Simulation summary

Sc3PdN (I4/mcm) by MACE-MPA-0 (machine-learned potential) (remark: without LO-TO splitting) -> highest-frequency Γ mode without LO–TO splitting 385 cm⁻¹
NbWSSe₃ (P3m1), at 2 gigapascals by r2SCAN+D3(BJ) -> wavenumber of the lowest-lying optical phonon at the Brillouin zone centre (negative if imaginary) 27.73 cm⁻¹
Ag₂Ga₂S₃Te (C2), under biaxial strain of -3% in the (001) plane by DD-RSH-CAM -> calculated E_g 2.4 eV
solid hydrogen peroxide (HO), under biaxial strain of +1.6% in the (110) plane by PET-OMat-S+D3(BJ) (machine-learned potential) (remark: without LO-TO splitting) -> highest-frequency Γ mode without LO–TO splitting 3161 cm⁻¹